DFT results

LaSb3Se6 (P21/m) was studied in r2SCAN+rVV10, where its hole effective mass at 3 degrees from the direction perpendicular to the ab plane equals 0.74 m0, its effective mass of holes in the b direction equals 1.1 m0 and its hole mass 3° off the a-axis equals 4.1 m0.

Within HSE06 hybrid DFT, orthorhombic In2VO5 (Cmcm) is found to have a computed band gap of 2.74 eV.

hexagonal Mg14ZrSn (P-6m2) was studied in r2SCAN meta-GGA, where its intraband plasma frequency equals 3.81 eV, its RMS Fermi velocity equals 5.51 ×10⁵ m/s, its resistivity–mean free path product (ρλ) equals 20.9 ×10⁻¹⁶ Ω m², its smallest principal plasma frequency equals 2.69 eV, its largest principal value of ω_p equals 4.27 eV and its ρλ product along the best axis equals 17.7 ×10⁻¹⁶ Ω m².

Within r2SCAN+rVV10, monoclinic C10H18CoN2O8 (P21/c) is found to have an elastic stiffness C44 of 9.4 GPa, an elastic stiffness C55 of 12.9 GPa, an elastic stiffness C66 of 9.3 GPa, an elastic stiffness C15 of -1.6 GPa, an elastic stiffness C25 of -2.5 GPa and an elastic stiffness C35 of -13.1 GPa.

monoclinic IrCu2Ga8 (C2/m) was studied in r2SCAN meta-GGA, where its formation energy per atom equals -0.11 eV per atom.

Within r2SCAN+rVV10, monoclinic Ba2GaGeAs (P21/m) is found to have an intraband plasma frequency of 0.26 eV, an RMS Fermi velocity of 2.27 ×10⁵ m/s, a smallest principal plasma frequency of 0.12 eV, a largest principal value of ω_p of 0.39 eV and a ρλ product along the best axis of 957 ×10⁻¹⁶ Ω m².

trigonal Hf2SeS3 (P-3m1) was studied in r2SCAN+rVV10, where its modulus of rigidity equals 26.3 GPa, its elastic modulus (E) equals 63.9 GPa, its Poisson's ratio σ equals 0.22, its mass density equals 6.36 g/cm^3, its bulk modulus (K) equals 28.7 GPa and its universal anisotropic index equals 5.3.

Within r2SCAN+rVV10 shifted to the HSE06 gap, C6H3Br3N2 (Pca21) is found to have a refractive index n_a at 589 nm of 1.73, a refractive index along the b axis at 589 nm of 1.90 and an index of refraction for c-polarized light (589 nm) of 1.90.

Within r2SCAN meta-GGA, hexagonal LaFeAl9 (P63/mmc) is found to have a density of states at the Fermi level of 0.43 per eV per atom.

Within HSE06 hybrid DFT, monoclinic NaHgBrF2 (P21/m) is found to have a computed band gap of 3.53 eV.

PbNpF6 (Fm-3m) was studied in r2SCAN meta-GGA, where its formation energy per atom equals -3.40 eV per atom.

monoclinic TiTa3Nb (C2/m) was studied in r2SCAN meta-GGA, where its elastic stiffness C11 equals 255 GPa, its elastic stiffness C12 equals 151 GPa, its elastic stiffness C13 equals 135 GPa, its elastic stiffness C22 equals 247 GPa, its elastic stiffness C23 equals 130 GPa and its elastic stiffness C33 equals 255 GPa.

orthorhombic CaPtIn3 (Pnma) was studied in r2SCAN meta-GGA, where its shortest Pt–In bond length equals 2.68 Å and its shortest Ca–Pt bond length equals 3.20 Å.

tetragonal Th2CuAuAl6 (P4mm) was studied in r2SCAN meta-GGA, where its formation energy per atom equals -0.54 eV per atom.

monoclinic CaGaAl (C2/m) was studied in r2SCAN meta-GGA, where its elastic stiffness C11 equals 113 GPa, its elastic stiffness C12 equals 22.7 GPa, its elastic stiffness C13 equals 28.2 GPa, its elastic stiffness C22 equals 113 GPa, its elastic stiffness C23 equals 42.4 GPa and its elastic stiffness C33 equals 94.8 GPa.

monoclinic K3Pu2ZrSe6 (C2/m) was studied in r2SCAN+rVV10, where its average volume per atom equals 28.5 A^3/atom.